According to GGA-PBEsol, ZnRhTe [#216] (at the lattice parameters of MnRhTe) has a bulk modulus B of 132 GPa.
At the TM level, C12H16CdN2O8 [#12] (remark: doubtful: it includes the strain energy of another functional's geometry) shows an E_f of -0.5 eV/atom.
At the TM level, K2VCl3F [#71] (without spin polarization) shows a N(E) within ~0.4 eV of EF of 0.802 states/eV per atom.
According to GGA-PBEsol, Fe6CoPt2Ni [P4mm] (at 7.5 GPa) has a volume per atom of 12 Å³ per atom.
At the r²SCAN level, magnesium orthogermanate (Mg2GeO4) [#12] shows a median energy of optical excitations of 11.34 eV.
At the MACE-MPA-0 (machine-learned potential) level, InZrSc5Sn [#38] shows a softest optical mode frequency at q = 0 (negative if unstable) of 94.63 cm^-1.
According to rev-vdW-DF2, In4SSe3Te2 [#160] has a N(E) within ~0.2 eV of EF of 0.251 states/eV per atom.
According to GGA-PBEsol, Ba4ZrTaRu2O12 [#166] ((0001) in-plane biaxial strain of +0.5%) (remark: doubtful: the average over energy may be far from the value at the Fermi level itself, and can even change the other way) has a N(E) within ~0.4 eV of EF of 0.294 states/eV per atom and a degree of spin polarisation around EF of -63.30 %.
At the optB88-vdW level, NbIrCo2 [#38] (uniaxial strain ε = -2% along [010]) shows a N(E) within ~0.2 eV of EF of 0.819 states/eV per atom.
At the HSE level, KHCl2 [#166] shows a calculated band gap Eg of 6.6 eV.
According to MACE-MPA-0 (machine-learned potential), BaLuCuCoO5 [#99] has a second-order elastic constant C44 of 36.73 GPa, a Poisson's ratio (Voigt–Reuss–Hill average) of 0.294, an aggregate compressional wave velocity VP of 4.839 km/s, a polycrystalline shear wave velocity of 2.614 km/s and a ΘD (elastic) of 368.6 K.
According to PET-OMat-S (machine-learned potential), Zr4Ru8SnGe3 [#221] has an E_f of -0.6 eV/atom.